[r2SCAN meta-GGA] La10ZnAgPb6 (space group P-31m): formation energy per atom = -0.69 eV atom⁻¹
[HISS] SrLa7 (space group Immm): density of electronic states g(E) within roughly 0.2 eV on either side of the Fermi level = 1.296 states/eV per atom
[PBEsol+DMFT] ordered Fe3Al0.75Ga0.25 (space group Imm2): largest persistent d-electron local moment in the paramagnet = 1.446 μB, highest instantaneous on-site magnetic moment of the d electrons = 2.167 μB, quasi-particle mass in units of the bare band mass = 3.456
[HSE12] Hf2FeCu (space group P4/mmm), (110)-oriented surface, d_slab = 8.8 Å: density of electronic states g(E) within roughly 0.2 eV on either side of the Fermi level = 0.379 states/eV per atom, spin polarization near the Fermi level = 3.05 %, largest single-site spin moment (m_max) = 2.546 μB
[HSE06 hybrid DFT] ordered Mg0.6Zn0.2Hg0.2S0.2Te0.8 (space group Cm) (remark: doubtful: the cell and its end members may not have kept one structure): alloy formation enthalpy from the R3m parent compounds Mg3Zn2STe4 and Mg3Hg2STe4 = -2.541 meV/atom
[HSEsol] Pt2CuIn4 (space group R-3m), (10-11)-oriented surface, d_slab = 7.4 Å (remark: doubtful: it includes the strain energy of another functional's geometry): surface energy γ = 0.88 J/m²
[r2SCAN meta-GGA] TiSnS3Se (space group Cm), two-dimensional (2D) nanosheet, N = 2 layers (remark: doubtful): ionisation energy = 6.47 eV
[r2SCAN meta-GGA] PtCuAl6 (space group Pmmm), point defect Si_{Al} (site 1 of 3), 1-in-24 replacement: energy of substitution = 0.51 eV
[DFT (PBEsol)] ScHfTaO6 (space group P4_2nm), (100)-oriented surface, d_slab = 7.2 Å: ionisation energy = 7.64 eV
[HISS] MgTl2SiTe4 (space group I-42m): calculated minimum direct energy gap = 1.252 eV
[HSE06 hybrid DFT] ordered In0.5Ga0.5P0.75As0.25 (space group Pm), neutral point defect P_{As} (next to 1 Ga and 3 In), 32-atom host supercell: calculated largest eigenvalue gap in the neighborhood of the Fermi level = 1.345 eV, calculated HOMO-LUMO energy gap ΔE_HL = 1.345 eV
[HSE06 hybrid DFT] Ca3LaPt8 (space group Cm), point defect Y_{Ca} (next to 4 Ca and 12 Pt), 1-in-9 replacement (remark: doubtful: it includes the strain energy of another functional's geometry): energy of substitution = -0.79 eV
[BEEF-vdW] EuHCl (space group P4/nmm), point defect La_{Eu}, 1-in-8 replacement (remark: doubtful: it includes the strain energy of another functional's geometry): energy of substitution = 1.09 eV
[vdW-DF] YIr2GaSi (space group P4/nmm), point defect Lu_{Y}, 1-in-8 replacement (remark: doubtful: it includes the strain energy of another functional's geometry): energy of substitution = 0.29 eV
[r2SCAN0] Y2V2O7 (space group C2/m), point defect N_{O} (site 3 of 3), 1-in-21 replacement (remark: doubtful): calculated largest eigenvalue gap in the neighborhood of the Fermi level = 2.416 eV
[r2SCAN+SOC] Ti2MoPd (space group Fm-3m), (110)-oriented surface, d_slab = 6.6 Å: electron work function = 4.47 eV
[DFT (PBEsol)] MnCo3 (space group P-6m2), (11-20)-oriented surface, d_slab = 4.9 Å: average nearest-neighbour interatomic distance = 2.343 Å, extent of the slab's atomic coordinates along the surface normal = 4.342 Å, shortest interatomic distance = 2.310 Å
[HSE06 hybrid DFT] Zr3Pd4Sb4 (space group I-42m), neutral point defect Zr_{Sb} (site 1 of 2), 33-atom host supercell: calculated largest eigenvalue gap in the neighborhood of the Fermi level = 0.441 eV, calculated HOMO-LUMO energy gap ΔE_HL = 0.000 eV
[DFT-LDA] CaPt2Ga2 (space group P4/nmm), (100)-oriented surface, d_slab = 8.2 Å (remark: doubtful: it includes the strain energy of another functional's geometry): surface energy γ = 1.31 J/m²
[HISS+SOC] SrTeF6 (space group C2/m), (010)-oriented surface, d_slab = 9.5 Å: EA = 2.77 eV
[HSE06 hybrid DFT] MgCdZn4S2Se4 (space group P1): calculated bandgap = 2.47 eV
[HSE06 hybrid DFT] Hf3SnO8 (space group P2), point defect In_{Hf} (site 1 of 3), 1-in-6 replacement (remark: doubtful: it includes the strain energy of another functional's geometry): energy of substitution = 9.07 eV
[r2SCAN+SOC] ScTi4Ir5 (space group P4/mmm) (remark: doubtful: it includes the strain energy of another functional's geometry): formation energy per atom = -0.96 eV atom⁻¹
[r2SCAN meta-GGA] TaMo3 (space group P4/nmm), (100)-oriented surface, d_slab = 9.5 Å: average nearest-neighbour interatomic distance = 2.617 Å, extent of the slab's atomic coordinates along the surface normal = 7.994 Å, shortest interatomic distance = 2.499 Å
[rVV10] MnAl (space group P4/mmm), (101)-oriented surface, d_slab = 12.8 Å: electron work function = 4.75 eV
[DFT-LDA] Ruddlesden-Popper Rb3Cd2Cl7, (100)-oriented surface, d_slab = 7.8 Å: ionisation energy = 6.09 eV
[r2SCAN meta-GGA] Ga8Al2N4As5P (space group Pm): avg. distance from P to its 4 NNs = 2.306 Å, avg. distance from As to its 4 NNs = 2.371 Å
[r2SCAN meta-GGA] ordered FeCoPd2As0.5P1.5 (space group Fmm2): atomic volume = 12.9 A^3/atom
[r2SCAN meta-GGA] YS2 (space group C2/m): lattice parameter along the a axis = 8.835 Å, b-axis length = 4.282 Å, c-axis lattice parameter = 7.324 Å
[HSE06 hybrid DFT] HfZr5TiN7 (space group Cm), point defect O_{N} (site 6 of 7), 1-in-21 replacement: density of electronic states g(E) within roughly 0.4 eV on either side of the Fermi level = 0.291 states/eV per atom
[DFT (PBEsol)] SbTeSe (space group C2/m): min. optical phonon freq. at Γ (imag. as negative) = 42.64 1/cm
[r2SCAN meta-GGA] Pd3In (space group P6_3/mmc), (10-10)-oriented surface, d_slab = 9.8 Å: surface energy γ = 1.24 J/m²